crystal, symmetry, case, functional, remark, defect formation enthalpy ΔHf [eV]
LaY4Se5, R-3m, "neutral N interstitial, 30-atom cell, from the pure elements", r2SCAN+SOC, doubtful: it includes the strain energy of another functional's geometry, -1.46
Ga1 Ni6 Ta1, P-6m2, "neutral vacant Ni site (Va_Ni) (site 1 of 2), 24-atom cell, from the pure elements", DFT-r2SCAN, -, 1.62
Al1 As2 Ga3 P2, Pm, "neutral Li in an interstitial position (Li_i), 32-atom cell, from the pure elements", DFT-PBEsol, -, 0.47
Ca2Pt3Cu, R-3m, "neutral Pt-on-Ca antisite, 24-atom cell, from the pure elements", SevenNet-l3i5 (machine-learned potential), -, 1.89
Hf1 Ir1 Rh2, P4/mmm, "neutral O in an interstitial position (O_i), 32-atom cell, from the pure elements", r2SCAN+D3(BJ)-ATM, -, -0.59
Al3 Cu4 Zn1, Pmma, "neutral vacant Zn site (Va_Zn), 32-atom cell, from the pure elements", PET-OMat-S (machine-learned potential), -, 0.85
Al1 Ba1 Ge1, P6_3/mmc, "neutral Ba interstitial (Ba_i), 48-atom cell, from the pure elements", vdW-DF3-opt2, doubtful: it includes the strain energy of another functional's geometry, 1.57
Ge5Si4C, Imm2, "neutral Si vacancy (site 2 of 4), 50-atom cell, from the pure elements", DFT-PBEsol, -, 2.20
Au1 Ge1 Na1, Imm2, "neutral vacant Au site (Va_Au), 24-atom cell, from the pure elements", DFT-r2SCAN, -, 1.33
Au12 Cu1 In3, Amm2, "neutral vacant In site (Va_In) (site 2 of 2), 32-atom cell, from the pure elements", r2SCAN+D3(BJ)-ATM, -, 1.18
SnSi2Ge3, Pm, "neutral Ge-on-Si antisite (site 2 of 4), 24-atom cell, from the pure elements", DFT-r2SCAN, doubtful: it includes the strain energy of another functional's geometry, -0.02
Y2Sc3InN6, P2/m, "neutral N vacancy (next to 1 In, 3 Sc and 2 Y), 24-atom cell, from the pure elements", BLYP, doubtful: it includes the strain energy of another functional's geometry, 3.05